Simulation summary

Crystal & Space group & System & Functional & Remark & Result \\
\hline
cubic diindium trioxide & - & Ni(In), indium site of S6 point symmetry, defect with charge +1 e & PBEsol & - & on-site force constant of Ni (softest direction) 23.1 eV/Å²; on-site force constant of Ni (intermediate direction) 25.2 eV/Å²; on-site force constant of Ni (stiffest direction) 25.2 eV/Å² \\
zinc-blende BP & F-43m & interstitial Ni, neutral & HSE06 & - & on-site force constant of Ni (in any direction) 6.2 eV/Å² \\
β-gallium sesquioxide & No. 12 & Ni(Ga), octahedral Ga site, charge -1, 2 unpaired electrons & PBEsol & - & on-site force constant of Ni (softest direction) 10.7 eV/Å²; on-site force constant of Ni (intermediate direction) 14.9 eV/Å²; on-site force constant of Ni (stiffest direction) 15.6 eV/Å² \\
zinc-blende boron nitride & - & Ni(i), uncharged & r2SCAN & rough, as a distortion around the defect is nearly unstable & on-site force constant of Ni (softest direction) 16.0 eV/Å²; on-site force constant of Ni (intermediate direction) 30.4 eV/Å²; on-site force constant of Ni (stiffest direction) 57.9 eV/Å² \\